First-principles data

YCrNbO6 (Pna21) was studied in r2SCAN+U, where its formation energy equals -3.0 eV per atom.
Within r2SCAN meta-GGA, Fe3TcO8 (C2) is found to have a shear modulus of 46 GPa and a Young's modulus of 114 GPa.